Crystal  Space group  Case  Theory  Remark  ΔE_sub [eV]
romarchite (SnO)  -  Pb on the Sn site, site fraction 1/16  DFT-LDA  doubtful: it includes the strain energy of another functional's geometry  0.35
Hf₃Zr₃CN₃  Cm  Bi on the Hf site (next to 3 N), site fraction 1/9  r2SCAN+SOC  doubtful: it includes the strain energy of another functional's geometry  2.41
Si₄C  Imm2  As on the Si site (site 2 of 5), site fraction 1/40  BEEF-vdW  doubtful: it includes the strain energy of another functional's geometry  1.44
CuAlSTe  I212121  Sn substituting for Al, 1 in 8  r2SCAN+D3(BJ)  -  2.16
Ti₃InN  Pm3̄m  Al on the In site, site fraction 1/8  r2SCAN+rVV10  -  -0.39
NbWV₂O₈  Cm  Cl on the O site (site 4 of 8), site fraction 1/24  SOGGA  doubtful: it includes the strain energy of another functional's geometry  3.88
Ba2VS4  P21/m  In substituting for V, 1 in 4  HSE  doubtful: the cell isn't fully relaxed  1.82
Ga₂Te₅  I4/m  Ir on the Ga site, site fraction 1/8  optB86b-vdW  doubtful: it includes the strain energy of another functional's geometry  1.86
Mg₃Cd₂ZnTe₆  P4̄m2  As on the Te site (site 2 of 3), site fraction 1/24  r2SCAN+rVV10  doubtful: it includes the strain energy of another functional's geometry  1.86
ZnIn₂SnAs₄  I4̄2m  P on the As site, site fraction 1/16  HSE  -  0.07
Pb₅CdSe₃Te₃  Pmm2  Sb on the Pb site (site 3 of 5), site fraction 1/10  PET-MAD-S 1.6 (machine-learned potential)  -  1.17
InNbO₄  P2/c  Ni on the In site, site fraction 1/4  HSE  doubtful  2.75
ZrTi₂N  Cmmm  Nb on the Ti site, site fraction 1/18  MACE-MPA-0 (machine-learned potential)  -  0.50
D024 TiPd₃  -  Sn on the Ti site (site 2 of 2), site fraction 1/12  HSE  -  0.34
TaRhAl₂  P4/mmm  W on the Ta site, site fraction 1/8  GGA-PBEsol  -  0.81
4Hb-TaS2  P63/mmc  Te substituting for S (site 1 of 2), 1 in 24  r2SCAN+D3(BJ)-ATM  -  1.45
hexagonal Ti₅Si₃  -  Pt on the Ti site (15-fold site), site fraction 1/20  GGA-PBEsol  -  0.28
TlPbBr3  Cmcm  Cl substituting for Br (2-fold site), 1 in 18  r2SCAN+rVV10  doubtful: it includes the strain energy of another functional's geometry  -0.18
HgZn5S4Se2  P1  Mg substituting for Zn (site 1 of 5), 1 in 10  PET-OMAD-S (machine-learned potential)  -  -1.12
Mg2MnO3  C2/m  Ca substituting for Mg, 1 in 8  r²SCAN  -  0.25
Sc₂HfIr₉  P4/mmm  Cu on the Ir site (site 1 of 4), site fraction 1/18  PET-MAD-S 1.6 (machine-learned potential)  -  0.55
ZrTi₂Nb₂N₅  I4mm  O on the N site (next to 5 Ti and 1 Zr), site fraction 1/25  r²SCAN  doubtful  -1.52
Pd₂Au₇CuSn₆  Pm  Li on the Au site (site 6 of 7), site fraction 1/14  r2SCAN+SOC  doubtful: it includes the strain energy of another functional's geometry  -1.14
tetragonal Pt₃Al  P4/mbm  Mg on the Al site, site fraction 1/8  PET-MAD-S 1.6 (machine-learned potential)  -  0.65
Ag₁₂Ga₃Sn  P4/mmm  Li on the Ga site (site 2 of 2), site fraction 1/6  r2SCAN+SOC  doubtful: it includes the strain energy of another functional's geometry  -0.70
ordered Ta₀.₅Nb₀.₅N  P321  As on the N site (next to 2 Nb and 3 Ta), site fraction 1/18  r²SCAN  -  5.80
CaF₂  Fm3̄m  Cr on the Ca site, site fraction 1/8  DFT-LDA  -  6.40
famatinite Cu3SbS4  I-42m  Bi substituting for Sb, 1 in 4  DFT-LDA  doubtful: it includes the strain energy of another functional's geometry  0.20
SnGe3SeTe3  Cm  Al substituting for Ge (site 3 of 3), 1 in 18  r²SCAN  -  -0.19
Hg2ZnTe3  I-4m2  Bi substituting for Te (next to 4 Hg), 1 in 15  r²SCAN  -  1.43
V5Mo3  P4/mmm  Hf substituting for Mo (site 2 of 2), 1 in 12  GGA-PBEsol  -  1.08
L12 Pt₃Sn  -  Pb on the Sn site, site fraction 1/8  r²SCAN  -  1.09